Simulation summary

formula  symmetry  system  measured  functional  remark  result
Sn₄SeS₇  P3m1  -  -  PET-OMAD-S+D3(BJ) (machine-learned potential)  -  B0 44 GPa
NiAs-type AlAs(112̄0) surface  P6₃/mmc  9.4 Å thick  -  SCAN  -  density of electronic states g(E) within roughly 0.4 eV on either side of the Fermi level 0.217 states/eV per atom
zincblende CdS(110) surface  F4̄3m  18.8 Å thick  CdS (phase not stated): ionisation energy = 6.7 eV (single crystal, (110) face, 1x1 surface)  LDA  -  ionization energy 6.18 eV
CuS2  Pa-3  neutral S vacancy, 24-atom cell, S-rich  -  PBEsol  -  defect formation enthalpy ΔHf 1.58 eV
hcp Sc  P63/mmc  (0001) surface, 10.2 Å film  -  PBEsol  -  density of electronic states g(E) within roughly 0.2 eV on either side of the Fermi level 2.672 states/eV per atom
WMoN₂  P3m1  O at the N position (ON) (site 4 of 4), 25% O-doped  -  PBEsol  -  density of electronic states g(E) within roughly 0.4 eV on either side of the Fermi level 0.502 states/eV per atom
Li₃Pb  Fm3̄m  neutral Li monovacancy (VLi) (next to 4 Li and 4 Pb), supercell of 32 atoms, under lead-rich conditions  -  PBEsol  -  defect formation enthalpy ΔHf 0.73 eV
Sr₃Ca₃Hg₄  Amm2  -  -  LDA  -  density of electronic states g(E) within roughly 0.4 eV on either side of the Fermi level 0.846 states/eV per atom
Au₆AsPS₆  R3  -  -  r2SCAN  doubtful: it includes the strain energy of another functional's geometry  ΔHf -0.11 eV/atom
TaNb3  Fm-3m  -  -  PET-MAD-S 1.6 (machine-learned potential)  without LO-TO splitting  maximum zone-center phonon frequency (no LO-TO splitting) 185 cm-1
AlBN₂  P4̄m2  -  -  PET-OMat-S (machine-learned potential)  -  volume 8.2 A^3/atom
Ti₂HfCN₂  I4/mmm  -  -  PET-OMat-S (machine-learned potential)  -  ΔHf -1.47 eV/atom
cubic SrTiO3  Pm-3m  -  band gap = 3.2 eV (cubic perovskite)  GW (G0W0 from PBEsol)  -  theoretical bandgap 3.34 eV
Hf₂TiMoSi₈  P2  -  -  PBE  -  density of electronic states g(E) within roughly 0.4 eV on either side of the Fermi level 0.330 states/eV per atom
cryolite-type Na₃ScCl₆(010) surface  -  7.2 Å thick  -  RPBE  -  electron affinity (EA) 3.08 eV
In₂B₄N₃P₃  Cm  -  -  PBE+D4  doubtful: it includes the strain energy of another functional's geometry  ΔHf -0.13 eV/atom